r2SCAN run on cubic molybdenum (Mo) (Im-3m, cubic), interstitial N paired with W substituting for Mo, 108-site supercell, pair separation 2.17 Å, 4 common host neighbors, N coordinated by 5 Mo finished: shortest N-Mo distance = 1.94 Å